Calculated properties

HSE06-D3(BJ)//r2SCAN+rVV10 run on H-terminated Si(111) with one H per top-layer Si atom, etch step (*Si)GeBr3 + Br(g) → *Si• + GeBr4(g) (Br• breaking the last Ge-Si back bond, from the Ge side), in-plane supercell area: 1.15 nm2 (remark: this method missed its lab check on barriers; a barrierless path may exist; its electronic state is in doubt; semilocal DFT tends to lower or remove radicals' barriers) finished: activation barrier (from the adsorbed state) = 0.70 eV, reverse barrier (from the adsorbed products) = 1.12 eV, overall barrier (largest rise from any state to a later one, desorption included) = 0.70 eV
HSE06-D3(BJ)//r2SCAN+rVV10 run on Si0.5Ge0.5(100) with Si–Ge dimers carrying OH on Si and H on Ge, on alternate sides of the row, etch step (*GeH)(*Si)2Si(OH) + HBr(g) → (*GeH)(*Si)SiBr(OH) + *SiH (HBr breaking the Si-Si back bond), initial-state d(Si–O) = 1.66 Å, d(Si–Si) = 2.35, 2.37 Å, d(Si–Ge) = 2.47 Å, 1.22 nm² surface cell (remark: r2SCAN+rVV10 missed its lab check on barriers; a lower path may exist; one random arrangement of the alloy; other bonds change too) finished: activation barrier (from the adsorbed state) = 1.47 eV, transition-state energy (relative to the separated reactants) = 0.98 eV, reverse barrier = 1.52 eV
r2SCAN+rVV10 run on Ge(110), with one F on each top Ge atom, etch step (*Ge)(*GeF)GeF2 + H(g) → (*Ge)GeHF2 + *GeF• (H• breaking the Ge-Ge chain bond; once the site has reacted with 1 F2), 1.36 nm² cell (remark: this method missed its lab check on barriers; no saddle was found; semilocal DFT tends to lower or remove radicals' barriers) finished: activation barrier (from the start of the path) = 0.00 eV
rev-vdW-DF2//r2SCAN+rVV10 run on a-SiO2 (4.1 OH/nm²), reaction O-H* + SiH3Cl → O-SiH3* + HCl (first ligand exchange), computational cell spanning 1.45 nm^2 (remark: r2SCAN+rVV10 missed its lab check on barriers; one patch of a glass that a learned potential made) finished: activation barrier (from the adsorbed state) = 0.99 eV, transition-state energy (relative to the separated reactants) = 0.44 eV, reverse barrier (from the adsorbed products) = 0.92 eV, overall barrier (largest rise from any state to a later one, desorption included) = 0.99 eV